Simulation summary

* LiSrSnN (I4mm): r2SCAN meta-GGA Sn 5s orbital occupancy per atom 1.5, occupied Sn 5s band center relative to the Fermi level -7.03 eV, Sn 5p orbital occupancy per atom 2.7, occupied Sn 5p band center relative to the Fermi level -2.49 eV, N 2p orbital occupancy per atom 4.6, occupied N 2p band center relative to the Fermi level -2.55 eV
* Ba4Sn2O (P21/m): r2SCAN meta-GGA O 2p orbital occupancy per atom 5.2, occupied O 2p band center relative to the Fermi level -4.00 eV
* Ag2GaAl (C2/c): r2SCAN meta-GGA Ag 4d orbital occupancy per atom 9.8, occupied Ag 4d band center relative to the Fermi level -5.62 eV, Ga 4s orbital occupancy per atom 1.3, occupied Ga 4s band center relative to the Fermi level -6.21 eV, Ga 4p orbital occupancy per atom 2.3, occupied Ga 4p band center relative to the Fermi level -4.07 eV
* LuCoGe (Pnma): r2SCAN meta-GGA Lu 5d orbital occupancy per atom 2.3, occupied Lu 5d band center relative to the Fermi level -2.87 eV, Lu 4f orbital occupancy per atom 14, occupied Lu 4f band center relative to the Fermi level -4.61 eV, Co 3d orbital occupancy per atom 7.9, occupied Co 3d band center relative to the Fermi level -1.96 eV